Computed values

Q: What does DFT-HSE06 give for GaAlN2 in Pmn21?
A: The calculated band gap is 4.27 eV.